[r2SCAN] diffusion of C within the plane of the Σ3 (112)/[1-10] symmetric tilt GB of FCC Cu (remark: this method missed its lab check): diffusion activation energy along [1-10], including any defect formation = 0.54 eV, diffusion activation energy along [11-1], including any defect formation = 1.35 eV, activation energy in the easiest direction minus the bulk value = -0.62 eV, activation enthalpy of s·δ·Dgb relative to volume diffusion, lowest-energy direction = -1.19 eV
[RPBE] volume diffusion of B in fcc Ir (remark: the same calculation in r2SCAN missed its lab check): activation energy for diffusion (including any defect formation energy) = 2.26 eV